F on O's site in amorphous In-Zn oxide (In:Zn = 1:1), mean over sites by HISS (remark: a learned potential made the glass; not checked against measurements) → energy of reaction of ½F2 with the oxygen vacancy of charge +2 to give a filled site of charge +1 (Fermi level at the bottom of the conduction band, negative if energetically favourable) -4.98 eV